Simulation summary

Calculations on FePt3Ni8 in P2/m with r²SCAN-L (remark: doubtful: it includes the strain energy of another functional's geometry) yield an E_form of -0.09 eV/atom.